Computed values

compound	space group	system	method	theoretical height of the onset of absorption above the band gap [eV]	refractive index at 589 nm	birefringence at 589 nm
LiBeN	P21/c	gap: HSE06, wavelength: 589, thickness: 500	an independent-particle absorption spectrum (r²SCAN+rVV10, shifted to HSE06's gap)	0.84	2.04	0.091